Calculated properties

| Formula | Case | Theory | Distance from the Re centre to the nearest ligand F atom [Å] | Longest centre–ligand distance r_max(Re–F) [Å] | Smallest fluorine–rhenium–fluorine angle [degrees] | ∠(F–Re–F)_max [degrees] |
|---|---|---|---|---|---|---|
| gaseous ReF5⁺ | doublet, cation of: rhenium pentafluoride | ωB97X-D3(BJ) | 1.754 | 1.815 | 89 | 176 |
| gaseous ReF6 | name: rhenium hexafluoride | ωB97X-D3(BJ) | 1.825 | 1.845 | 88 | 180 |